Simulation summary

- hydroxylated monoclinic HfO2(-111), with 2.3 terminal OH and 2.3 bridging OH per nm², C atom (bonded to 2 H and 2 C; one of 2 alike) of intact adsorbed BuSH, coverage 0.76 per nm²: r²SCAN ΔSCF on r²SCAN+rVV10 geometries (remark: not checked against measurements) core-level C 1s binding-energy shift (relative to C bonded to 2 H and 2 C in gaseous BuSH, 1.52 and 1.53 Å from its heavy neighbours) -0.80 eV, initial-state part of the C 1s shift (relative to C bonded to 2 H and 2 C in gaseous BuSH, 1.52 and 1.53 Å from its heavy neighbours) 0.28 eV, final-state (screening) part of the C 1s shift (relative to C bonded to 2 H and 2 C in gaseous BuSH, 1.52 and 1.53 Å from its heavy neighbours) -1.08 eV
- clean, distorted cubic TaN(100) surface, C atom (bonded to H and 2 C, and to Ta of the surface; C-C 1.40 to 1.43 Å, C-surface Ta 2.74 Å) of intact adsorbed aniline, adsorption density 0.65 nm⁻²: r²SCAN ΔSCF on r²SCAN+rVV10 geometries (remark: not checked against measurements; the thin slab distorts; the surface is metastable, as it has a lower form; the slab is probably too thin, so it may be 0.4 eV off) C 1s BE shift from C coordinated to H and 2 C in gaseous aniline (bonds to heavy atoms 1.39 and 1.39 Å), aligned to the vacuum level by adding the WF of the adsorbate-free surface -1.81 eV, initial-state part of the C 1s shift (relative to C bonded to H and 2 C in gaseous aniline, 1.39 and 1.39 Å from its heavy neighbours, after adding the adsorbate-free surface's work function) 1.06 eV, final-state (screening) part of the C 1s shift (relative to C bonded to H and 2 C in gaseous aniline, 1.39 and 1.39 Å from its heavy neighbours, after adding the adsorbate-free surface's work function) -2.87 eV
- C (space group Fd-3m), Ga on C's site, charge -1, atom: C with 3 C at 1.50 Å and 1 Ga at 1.78 Å, 1.8 Å from the defect: r²SCAN ΔSCF (remark: such values missed their lab check) C 1s core-level shift (CLS) referenced to the ideal bulk crystal -2.78 eV, initial-state component of the carbon 1s XPS chemical shift, referenced to the defect-free host -2.78 eV, final-state contribution to the C 1s core-level shift relative to the perfect crystal 0.00 eV
- (101)-oriented α-cristobalite SiO<sub>2</sub> with a single-silanol surface concentration of 4.9 × 10¹⁴ cm⁻², C atom (in C12H33N4Ti; bonded to 2 H, N and C; C-N 1.49 Å, C-C 1.52 Å) of reacted Ti(NEtMe)4 (turned into C12H33N4Ti (with H from the slab, on O)), adsorption density 0.61 nm⁻²: r²SCAN ΔSCF on r²SCAN+rVV10 geometries (remark: not checked against measurements; other products may be lower) core-level C 1s binding-energy shift (relative to C bonded to 2 H, N and C in gaseous Ti(NEtMe)4) 0.58 eV, initial-state part of the C 1s shift (relative to C bonded to 2 H, N and C in gaseous Ti(NEtMe)4) 1.12 eV, final-state (screening) part of the C 1s shift (relative to C bonded to 2 H, N and C in gaseous Ti(NEtMe)4) -0.54 eV